With r²SCAN, we obtain for ZrV(PO4)3 in R3c a mean Bader atomic volume of zirconium of 10.0 Å^3, a mean Bader atomic volume of vanadium of 6.3 Å^3, a mean Bader atomic volume of phosphorus of 2.8 Å^3 and a mean Bader atomic volume of oxygen of 16.3 Å^3.
With r²SCAN, we obtain for MoNi3Pd3 in P63/m a mean Bader atomic volume of molybdenum of 13.3 Å^3, a mean Bader atomic volume of nickel of 11.2 Å^3 and a mean Bader atomic volume of palladium of 14.8 Å^3.
Calculations on BaRh$_2$GaP (barium rhodium gallium phosphide) in I4mm, no. 107 with r²SCAN yield a mean Bader atomic volume of barium of 26.3 Å^3, a mean Bader atomic volume of rhodium of 19.0 Å^3, a mean Bader atomic volume of gallium of 19.9 Å^3 and a mean Bader atomic volume of phosphorus of 19.3 Å^3.
Calculations on Sr2CoO4 in Pmmn with r2SCAN+U yield a mean Bader atomic volume of strontium of 16.1 Å^3, a mean Bader atomic volume of cobalt of 6.8 Å^3 and a mean Bader atomic volume of oxygen of 13.2 Å^3.
With r2SCAN+rVV10, we obtain for Ba$_4$PI$_3$ in Cmmm, no. 65 a mean Bader atomic volume of barium of 31.0 Å^3, a mean Bader atomic volume of phosphorus of 44.2 Å^3 and a mean Bader atomic volume of iodine of 51.9 Å^3.
With r2SCAN+rVV10, we obtain for Sr$_3$SnSe$_4$ (strontium tin selenide) in Pmm2, no. 25 a mean Bader atomic volume of strontium of 19.4 Å^3, a mean Bader atomic volume of tin of 25.8 Å^3 and a mean Bader atomic volume of selenium of 38.7 Å^3.
With r²SCAN, we obtain for Ca2RhHfO6 in P21/c a mean Bader atomic volume of calcium of 11.5 Å^3, a mean Bader atomic volume of rhodium of 10.7 Å^3, a mean Bader atomic volume of hafnium of 9.7 Å^3 and a mean Bader atomic volume of oxygen of 12.7 Å^3.
With r2SCAN+rVV10, we obtain for Rb$_4$Np$_3$PuS$_8$ (rubidium neptunium plutonium sulfide) in R$\bar{3}$m, no. 166 a mean Bader atomic volume of rubidium of 27.8 Å^3, a mean Bader atomic volume of neptunium of 21.4 Å^3, a mean Bader atomic volume of plutonium of 21.2 Å^3 and a mean Bader atomic volume of sulfur of 32.6 Å^3.
Calculations on YIrGe2 in Immm with r²SCAN yield a mean Bader atomic volume of yttrium of 15.2 Å^3, a mean Bader atomic volume of iridium of 23.3 Å^3 and a mean Bader atomic volume of germanium of 18.6 Å^3.
With r2SCAN+rVV10, we obtain for elpasolite Cs$_2$LiGdBr$_6$ a mean Bader atomic volume of cesium of 38.9 Å^3, a mean Bader atomic volume of lithium of 3.9 Å^3, a mean Bader atomic volume of gadolinium of 16.6 Å^3 and a mean Bader atomic volume of bromine of 39.1 Å^3.
With r²SCAN, we obtain for Sc$_2$ZrSnC (scandium zirconium tin carbide) in P4/mmm, no. 123 a mean Bader atomic volume of scandium of 11.5 Å^3, a mean Bader atomic volume of zirconium of 16.3 Å^3, a mean Bader atomic volume of tin of 37.2 Å^3 and a mean Bader atomic volume of carbon of 16.6 Å^3.
Calculations on LaYNi2Si2 in P-3m1 with r²SCAN yield a mean Bader atomic volume of lanthanum of 22.1 Å^3, a mean Bader atomic volume of yttrium of 15.2 Å^3, a mean Bader atomic volume of nickel of 18.2 Å^3 and a mean Bader atomic volume of silicon of 21.1 Å^3.